Simulation summary

[HSE06 on r²SCAN+rVV10 geometries] substrate-free Hf0.5Zr0.5O2 film 6 cation layers thick, cut parallel to the (001) plane of the non-polar Pbcn crystal, indexed on a 5.0 × 5.7 × 5.2 Å cell, Hf and Zr in alternate planes, with 1 H2O taken up on each face per 28 Å² cell (remark: not checked against measurements): E_form from bulk monoclinic P21/c and free molecular H2O at 0 K = 277.5 meV per cation, E_rel of the parent crystal (reference: bulk monoclinic P21/c) = 84.5 meV per cation
[LDA on r²SCAN+rVV10 geometries] m-ZrO2 (111) slab in vacuum (P21/c, 5 cation layers), with 4 H2O taken up on each face per 49 Å² cell (remark: not checked against measurements): E_form from bulk monoclinic P21/c and free molecular H2O at 0 K = -157.5 meV per cation
[PBEsol on r²SCAN+rVV10 geometries] a free-standing (110) film of 2 cation layers cut from tetragonal (P42/nmc) HfO2, indexed on a 3.6 × 3.6 × 5.2 Å cell, with 2 H2O taken up on each face per 26 Å² cell (remark: not checked against measurements): E_form from bulk monoclinic P21/c and free molecular H2O at 0 K = -115.4 meV per cation, E_rel of the parent crystal (reference: bulk monoclinic P21/c) = 134.8 meV per cation